{"compound": "Ca3Al2N4", "space_group": "P2_12_12_1", "method": "DFT-r2SCAN", "bulk modulus K [GPa]": 117}
{"compound": "LaGaAl2", "space_group": "Ama2", "method": "DFT-r2SCAN", "bulk modulus K [GPa]": 67}